DFT results

We ran LDA on PBEsol geometries on random substitution of tungsten by vanadium in W (tungsten) (Im-3m) (c = 6.0/100 per lattice site) and found that its density of states at the Fermi level is 0.43 states/(eV atom).